Calculated properties

crystal  symmetry  case  functional  mean density of states in a window of roughly ±0.2 eV centred on E<sub>F</sub> [states/eV per atom]
MgSc<sub>3</sub>Au<sub>2</sub>  P4/mmm, tetragonal  -  HSE06 hybrid DFT  0.525
Nb4Cu3Rh  Pmmm  on the lattice of Nb4Ir3Rh  SCAN+rVV10  0.852